First-principles data

Formula & Functional & Remark & Work of separation [J/m²] \\
\hline
Pnma Pt3Ge2(100) on Fm-3m CaF2(111) & r2SCAN+rVV10 & this method failed a lab check: work of separation & 0.482 \\